DFT results

Calculations on GeSb2SeTe3 in R3m with rev-vdW-DF2 (remark: doubtful: the gap is so narrow that the bands may be inverted) yield a directional harmonic mean hole mass ⟨1/mh*⟩⁻¹ of 0.101 mₑ.
Calculations on orthorhombic Al4BSbAs4 in Imm2, orthorhombic with PBEsol yield a directional harmonic mean hole mass ⟨1/mh*⟩⁻¹ of 0.217 mₑ and a ΔH_mix relative to Al4BSb5 (Imm2) and Al4BAs5 (Imm2) of -26.62 meV atom⁻¹.
Calculations on tetragonal Sr2HfTiO6 in I4/m, tetragonal with WC (remark: doubtful) yield a directional harmonic mean hole mass ⟨1/mh*⟩⁻¹ of 1.982 mₑ.
Calculations on orthorhombic Mg3Cd2Zn3S8 in Cmm2, orthorhombic with TPSS yield a directional harmonic mean hole mass ⟨1/mh*⟩⁻¹ of 0.536 mₑ.
With rev-vdW-DF2, we obtain for monoclinic AlSe (aluminum monoselenide) in C2/m, monoclinic a directional harmonic mean hole mass ⟨1/mh*⟩⁻¹ of 0.406 mₑ.
Calculations on BiSbSe2Te in R3m with r²SCAN+D3(BJ) yield a directional harmonic mean hole mass ⟨1/mh*⟩⁻¹ of 0.304 mₑ.
With r²SCAN, we obtain for triclinic Cs3KTl4O4 in P1, triclinic (remark: doubtful) a directional harmonic mean hole mass ⟨1/mh*⟩⁻¹ of 1.512 mₑ.
With PBEsol+U, we obtain for rhombohedral Mg2TiSnO6 in R3, rhombohedral a directional harmonic mean hole mass ⟨1/mh*⟩⁻¹ of 1.772 mₑ.
Calculations on copper(I) iodide-V with r²SCAN+D3(BJ) yield a directional harmonic mean hole mass ⟨1/mh*⟩⁻¹ of 0.593 mₑ. As measured, CuI (F-43m) has a hole mass of 1.4 m_e (from emission band temperature shift, exciton-electron collision emission).
With LDA, we obtain for triclinic Zn4Si3GeN8 in P1, triclinic (remark: doubtful) a directional harmonic mean hole mass ⟨1/mh*⟩⁻¹ of 1.329 mₑ.
With LDA, we obtain for an isolated sheet of monoclinic MoSeS (molybdenum sulfide selenide) in C2/m, monoclinic (1 layer) a directional harmonic mean hole mass ⟨1/mh*⟩⁻¹ of 0.597 mₑ.
With PBEsol, we obtain for tetragonal CsLiBrCl in P4/nmm, tetragonal (remark: doubtful) a directional harmonic mean hole mass ⟨1/mh*⟩⁻¹ of 0.802 mₑ.
With PBE+D3, we obtain for monoclinic GeP (germanium phosphide) in C2/m, monoclinic a directional harmonic mean hole mass ⟨1/mh*⟩⁻¹ of 0.167 mₑ.
Calculations on trigonal Ga3AlIn2N6 in P31m, trigonal with r²SCAN yield a directional harmonic mean hole mass ⟨1/mh*⟩⁻¹ of 0.434 mₑ, a Voigt–Reuss–Hill shear modulus of 90.91 GPa, a Young's modulus E in the Hill approximation of 232.7 GPa, a maximum phonon frequency at Γ (simulation cell) of 741.0 cm^-1, a ΔH_mix relative to GaAlN2 (P3m1) and GaInN2 (P3m1) of -18.06 meV atom⁻¹ and a Poisson's ratio νH in the Hill approximation of 0.280.
Calculations on rhombohedral CdZnGe2O6 in R3, rhombohedral with PBEsol (remark: doubtful) yield a directional harmonic mean hole mass ⟨1/mh*⟩⁻¹ of 2.508 mₑ.
Calculations on monoclinic Zn2GeSiN4 in Pc, monoclinic with PBE yield a directional harmonic mean hole mass ⟨1/mh*⟩⁻¹ of 0.693 mₑ.